Computed values

With rVV10, we obtain for Cl substituting for Se (site 2 of 2) in SeS in P212121 (1 in 16) a net spin moment of the cell of 1 μB and a largest spin moment on one atom of 0.279 μB. With v2-sregTM, we obtain for rhombohedral TbTlSe2 in R-3m a density of states within about 0.2 eV of the Fermi level of 1.309 states/eV per atom, a mean Fermi velocity of 0.564 10⁵ m/s, a spin polarisation near the Fermi level of -96.81 % and a largest spin moment on one atom of 5.768 μB. Calculations on RuIr2Si2 in P-3m1 with r2SCAN+SOC yield a density of states within about 0.4 eV of the Fermi level of 0.543 states/eV per atom. With MACE-MPA-0 (machine-learned potential), we obtain for a neutral native Sr interstitial in tetragonal Cs2Sr2AsSb in P4mm (24-atom simulation cell, with respect to the elemental phases) a formation energy of 1.43 eV. With DFT (r2SCAN), we obtain for Zr substituting for Ca in CaYSe2 in P4/mmm (1 in 8) a density of states within about 0.4 eV of the Fermi level of 0.339 states/eV per atom. Calculations on the (110) surface of Bi2SeO6 in Ccce (8.0 Å film) with DFT (PBEsol) yield an ionization energy of 6.60 eV. Calculations on TaRhNi4 in F-43m with DFT (PBEsol) yield a formation energy of -0.31 eV per atom. Calculations on trigonal CeTi2O6(10-11) in P-31m (13.0 Å thick film) with hybrid DFT (HSE06) yield an electron affinity of 4.59 eV.